According to MEAM (force field), CoCu (space group Pm-3m) (external pressure of 10 GPa) has an enthalpy relative to the P-3m1 phase of 255.5 meV per atom.